First-principles data

third transition state in the aqueous cleavage of the Si-O bond of Si(OH)2-O in the ring Si(OH)2O(SiH2O)4 (a cluster model of SiO2) by HF with H3PO4, 3 further explicit waters, etchant at 1 mol/L, its parts already together, associative path; at this point: Si-O breaks
functional: B3LYP-D4/C-PCM
Si-O distance (bond to the leaving group): 2.278 Å
magnitude of the imaginary frequency: 126 cm-1

the first intermediate in the aqueous cleavage of the Si-O bond of SiF3-OAl(OH)2(H2O) (a cluster model of a silicate of Al) by HF, 3 further explicit waters, etchant at 1 mol/L, associative path; at this point: adduct
functional: B3LYP-D4/C-PCM
Si-O distance (bond to the leaving group): 1.595 Å

transition state in the aqueous cleavage of the Si-O bond of SiH(CH3)2-OSiH3 (a cluster model of a silylated oxide or low-k film) by H3PO4, 3 further explicit waters, etchant at 1 mol/L, direct path with no adduct; at this point: Si-O forms, Si-O breaks and 2 H transfers
functional: B3LYP-D4/C-PCM
Si-O distance (bond to the leaving group): 1.886 Å
magnitude of the imaginary frequency: 495 cm-1
Si-O distance (forming bond): 2.077 Å
angle between the forming bond and the bond to the leaving group: 169 degrees

Int-1 of aqueous hydrolysis of Si–O in the SiO2 model cluster SiF3–OSi(OH)F2, with H3PO4 as helper, 3 further explicit waters, etchant at 1 mol/L, associative path; at this point: adduct
functional: B3LYP-D4/C-PCM
Si-O distance (bond to the leaving group): 1.639 Å

the first transition state in the aqueous cleavage of the Si-O bond of Si(CH=CH2)(CH3)2-OSiH3 (a cluster model of a silylated oxide or low-k film) by OH⁻, 3 further explicit waters, etchant at 1 mol/L, associative path; at this point: Si-O forms
functional: B3LYP-D4/C-PCM
Si-O distance (bond to the leaving group): 1.734 Å
magnitude of the imaginary frequency: 94 cm-1
Si-O distance (forming bond): 2.485 Å
angle between the forming bond and the bond to the leaving group: 177 degrees

fourth intermediate in the aqueous cleavage of the Si-O bond of SiF3-OGa(OH)2(H2O) (a cluster model of a silicate of Ga) by HF2⁻, 3 further explicit waters, etchant at 1 mol/L, associative path; at this point: adduct
functional: B3LYP-D4/C-PCM
Si-O distance (bond to the leaving group): 2.169 Å

third saddle point along the neutral hydrolysis path of the Si-O bond of Si(OSiH3)F2-OSiH3 (cluster model for SiO2) in water, 4 further explicit waters, in pure water, associative path; at this point: 2 H transfers
functional: B3LYP-D4/C-PCM
Si-O distance (bond to the leaving group): 1.842 Å
magnitude of the imaginary frequency: 538 cm-1

second transition state in the aqueous cleavage of the Si-O bond of Si(OH)2-O in the ring Si(OH)2O(SiH2O)3 (a cluster model of SiO2) by HF with HCl, 3 further explicit waters, etchant at 1 mol/L, its parts already together, associative path; at this point: H transfer
functional: B3LYP-D4/C-PCM
Si-O distance (bond to the leaving group): 1.859 Å
magnitude of the imaginary frequency: 469 cm-1